Computed values

Compound  Symmetry  Case  Functional  Average displacement of first-nearest-neighbor atoms away from the defect site [Å]  Maximum change in position of a host atom [Å]
MgTiO₃  #12  neutral point defect V(O) (5-fold site), calculated in a cell of 30 atoms  r²SCAN  0.059  0.078